First-principles data

At the hybrid DFT (HSE06) level, a chlorine dopant on a sulfur site (next to 3 Cr and 1 In) in breathing pyrochlore CuInCr4S8 (substituted fraction x = 1/16) (remark: doubtful: it includes the strain energy of another functional's geometry) shows a substitution energy of 0.81 eV.
At the hybrid DFT (HSE06) level, a tin dopant on an indium site in LaPd6In (P4/mmm, #123) (substituted fraction x = 1/4) (remark: doubtful: it includes the strain energy of another functional's geometry) shows a substitution energy of -0.32 eV.
According to rev-vdW-DF2, Ca substituting for Mg in MgLa4Zn (P4/mmm) (1 in 4) (remark: doubtful: it relaxed to a cell whose proportions differ from the given one's by over 8%) has a substitution energy of 0.46 eV.
According to MACE-MPA-0 (machine-learned potential), Te substituting for Se in Ag2HgSiS2Se2 (C2) (1 in 8) has a substitution energy of 0.37 eV.